DFT results

ZnGaAsS (Pmn21) / r2SCAN+rVV10 / E_f -0.67 eV per atom
NaInO2 (R-3m) / GW (G0W0 from r2SCAN) / calculated VBM–CBM gap 4.24 eV; vs experiment: band gap = 3.9 eV (powder)